Calculated properties

Compound, Space group, System, Functional, Remark, ¹⁷O A-tensor eigenvalue of smallest magnitude [MHz], Intermediate-magnitude principal value of the ¹⁷O hyperfine tensor [MHz], ¹⁷O principal hyperfine coupling constant (largest in magnitude) [MHz], Core-polarisation term of the isotropic ¹⁷O HFCC [MHz]
monoclinic HfO2, P21/c, "Al on Hf's site next to interstitial H, charge +1, spin 1/2, about C1 symmetry, nucleus: O with 1 Al at 1.99 Å and 3 Hf at 2.21 to 2.61 Å, 2.47 Å from the atom with the most spin", HSE06, "a lower, rearranged state exists", -2.15, -2.19, -59.8, 16.2
bixbyite In₂O₃, -, "N–N defect pair (N_{O}–N_{O}), charge +1, spin 1/2, about C2 symmetry, nucleus: O with 4 In at 2.12 to 2.27 Å, 3.28 Å from the atom with the most spin, mean of 2 alike", HSE06, -, -7.00, -7.16, -15.2, 2.02
monoclinic ZrO2, P21/c, "Ti on Zr's site, charge +2, spin 1, about C1 symmetry, nucleus: O with 3 Zr at 2.06 to 2.14 Å, 4.99 Å from the atom with the most spin", HSE06, "a lower, rearranged state exists", 0.38, 0.53, -9.53, 2.75
ZnGaInO₄, P2/m, "Zn–Ga defect pair (Zn_{Ga}–Ga_{Zn}), Ga and Zn ordered in rows, charge +1, spin 1/2, about C1 symmetry, nucleus: O with 3 Zn at 1.96 to 2.01 Å and 1 Ga at 2.01 Å, 2.59 Å from the atom with the most spin", HSE06, -, 5.10, 5.22, -53.2, 16.7
beta-Ga₂O₃, C2/m, "O–Si defect pair (Oᵢ–Si_{Ga}), charge 0, spin 1/2, on the Ga site with 4 O at a mean 1.84 Å, about C1 symmetry, nucleus: O with 1 Si at 1.76 Å, 2 Ga at 1.92 to 2.02 Å and 1 O at 2.01 Å, 2.01 Å from the atom with the most spin", HSE06, this charge is never the stable one, -14.0, -14.2, -147, 37.7
rutile SnO₂, -, "Ga incorporated on the Sn sublattice, charge +1, spin 1, about C2v symmetry, nucleus: O with 1 Ga at 1.98 Å and 2 Sn at 2.09 Å, 2.8 Å from the atom with the most spin, mean of 2 alike", HSE06, -, 1.35, -2.14, -9.11, 3.58
α-quartz SiO₂, -, "vacancy–Ge defect pair (Vac_{O}–Ge_{Si}), charge +1, spin 1/2, about C1 symmetry, nucleus: O with 1 Si at 1.61 Å and 1 Ge at 1.75 Å, 1.75 Å from the atom with the most spin, the highest in isotropic coupling's size of 3 such", HSE06, this charge is never the stable one, -79.5, -80.0, -121, 9.49
hafnon (HfSiO₄), -, "O vacancy defect, charge -1, spin 1/2, about Cs symmetry, nucleus: O with 1 Si at 1.62 Å and 2 Hf at 2.10 to 2.24 Å, 2.24 Å from the atom with the most spin, mean of 2 alike", HSE06, this charge is never the stable one, -7.73, -7.91, -19.5, 2.58
corundum (Al₂O₃), -, "P incorporated on the Al sublattice, charge +1, spin 1/2, about C3 symmetry, nucleus: O with 3 Al at 1.81 to 1.94 Å, 2.23 Å from the atom with the most spin, mean of 3 alike", HSE06, this charge is never the stable one, -52.4, -52.6, -104, 13.3
anatase TiO2, I41/amd, "vacancy of Ti, charge -1, spin 1/2, about Cs symmetry, nucleus: O with 1 O at 1.31 Å and 1 Ti at 2.04 Å, part of the defect and with the most spin", HSE06, this charge is never the stable one; the state is in doubt, 51.9, 60.7, -242, 84.3
ZrHfO₄, Pc, "Cu incorporated on the Hf sublattice, polar orthorhombic phase, Hf and Zr in alternate (001) planes, charge -2, spin 1/2, about C1 symmetry, nucleus: O with 2 Zr at 2.12 to 2.26 Å and 2 Hf at 2.13 to 2.25 Å, 4.45 Å from the atom with the most spin", HSE06, -, -0.83, -0.84, -2.87, 0.45
wurtzite ZnO, P63mc, "Cu on Zn's site next to a vacancy of Zn, charge 0, spin 3/2, about C1 symmetry, nucleus: O with 1 Cu at 1.90 Å and 3 Zn at 2.01 to 2.02 Å, 1.9 Å from the atom with the most spin, mean of 2 alike", HSE06, sensitive to the k-mesh, -4.59, -6.92, -39.5, 10.2